Computed values

crystal  symmetry  functional  theoretical energy gap [eV]
AgAuBaS2  Cmme  B1WC  1.7
CuGeRh2  Fm-3m  r2SCAN  0.0